Computed values

## rock-salt NbC, (001) slab, 11.2 Å film
r2SCAN results
work function Φ: 3.6 eV
observed: NbC (Fm-3m): work function 3.8 eV

## TiSi2, (001) thin film, about 9 Å thick, with Hf for the outermost Ti
PBE results
work function Φ: 3.6 eV